Compound; Symmetry; System; Theory; Result
ordered Hf0.25Zr0.75S2; #10; sheet, 1 monolayer; DFT-PBEsol; E_vac − E_CBM 5.4 eV
Mg2Si; #129; -; sX-LDA; DOS near EF (about ±0.2 eV) 0.253 states/eV per atom
ZrMo2O8; #164; arsenic incorporated on the molybdenum sublattice, with 25% arsenic; DFT (LDA); "net spin magnetisation per cell 1 μB; highest spin moment of any atom 0.564 μB"
RbAuZnS2; C2/m; Se substituting for S, 1 in 12; r2SCAN+D3(BJ)-ATM; "calculated maximum gap around the Fermi energy 2.148 eV; calculated gap between the highest occupied and lowest unoccupied levels 2.148 eV"